Calculated properties

monocation [Mn(C2H7O7P2)(H2O)4]⁺ in water solution, octahedral, sextet, ligand bound by 2 phosphoryl O, protonated at alcohol O and phosphoryl O ×3; ligand, in any protonation state: 1-hydroxyethane-1,1-diphosphonate by ωB97M-V/SMD//B3LYP-D4 with no outer waters → minimum Wiberg bond index between Mn and the ligand's phosphoryl O 0.16, highest Wiberg bond order from Mn to the ligand's phosphoryl O 0.19, Wiberg bond index between manganese and the aqua ligand 0.15